Calculated properties

* NiCoSi₄ (Pmmn, #59): GGA-PBE formation energy from the elements -0.45 eV per atom
* silica (C2, #5), H_O center (site 3 of 5), 1 in 16: GGA-PBEsol unit-cell parameter a 7.695 Å, cell parameter along the b axis 11.87 Å, lattice constant c 5.128 Å, average distance from the dopant site to its 2 nearest neighbors 1.960 Å, change in cell volume per atom 0.903 %
* HfGeO4 (Cmmm), neutral H interstitial, 24-atom cell, from the pure elements: MACE-MPA-0+D3(BJ) (machine-learned potential) E_f -0.39 eV
* LiSbSn₂O₆ (R3, #146), V_Sn (q = 0) center (site 1 of 2), 30-atom cell: DFT-LDA (remark: doubtful) total spin moment m_s of the cell 0.115 μ_B, largest single-site spin moment (m_max) 0.036 μ_B
* rubidium bromide, (001)-oriented film, about 10 Å thick, with Cs for the outermost Rb: GGA-PBE calculated minimum direct band gap 4.222 eV
* NbMoCN (P3m1), (11-20) surface, 8.8 Å film: r²SCAN density of states N(E) averaged over approximately E_F ± 0.2 eV 0.366 states/eV per atom
* Mg₂SrSb₂ (P3̄m1, #164): GGA-PBE calculated largest energy gap near the Fermi level 0.981 eV, calculated energy gap between occupied and unoccupied states 0.981 eV
* Al₄CuPt (P4/mmm, #123): EAM (force field) (remark: without LO-TO splitting) maximum zone-center phonon frequency (no LO-TO splitting) 298 cm-1